First-principles data

At the DFT (PBEsol) level, Pt₂NiCu₅ in Pmmm shows a near-Fermi-level density of states (DOS, window half-width ≈ 0.4 eV) of 0.929 states/eV per atom.

According to r2SCAN meta-GGA, TaMn₂Al in Fm3̄m (remark: doubtful) has a cell volume per atom of 14.4 Å^3/atom.

At the N12 level, Pd7Pb8 in P2/m shows a near-Fermi-level density of states (DOS, window half-width ≈ 0.4 eV) of 0.490 states/eV per atom.

At the r2SCAN meta-GGA level, substitutional As on the Sn site (As_Sn) (site 2 of 3) in Ca₂RhIr₃Sn₄ in C222 (1 out of 12) shows a ΔE_sub of -0.10 eV.

According to r2SCAN+SOC, a neutral missing In atom (V_In) (site 2 of 4) in In₉SnBi₂ in P4/mmm (simulation box of 24 atoms) has a near-Fermi-level density of states (DOS, window half-width ≈ 0.4 eV) of 0.486 states/eV per atom.

According to r2SCAN meta-GGA, substitutional Mo on the Cd site (Mo_Cd) in cubic CdS in F4̄3m (1 out of 16) has a lattice parameter a of 5.864 Å, an average distance from the impurity site to the 4 nearest atoms of 2.356 Å and a per-atom volume change ΔV/V0 of -1.003 %.

According to DFT (PBEsol), Ag₄Si in P4̄2₁c has a cell volume per atom of 16.7 Å^3/atom.

At the optB88-vdW level, BaRhIrSn₂ in P4/nmm shows a near-Fermi-level density of states (DOS, window half-width ≈ 0.4 eV) of 0.670 states/eV per atom.

At the DFT (PBEsol) level, a slab model of the (110) surface of CsH₂N (~10 Å thick, indexed on the ordered crystal's axes, outermost H replaced by Li) shows an IP of 1.60 eV.

According to r2SCAN meta-GGA, substitutional Bi on the Cd site (Bi_Cd) (site 2 of 2) in Cd₂GeSiP₄ in I4̄ (1 out of 10) has a ΔE_sub of 2.53 eV.

According to optB88-vdW, In substituting for Sr in SrCuO2 in Cmcm (1 in 8) has a near-Fermi-level density of states (DOS, window half-width ≈ 0.4 eV) of 0.233 states/eV per atom.

According to DFT-LDA, the KCNSe(010) surface in P2₁/c (d_slab = 7.5 Å) has an electron affinity of 2.12 eV.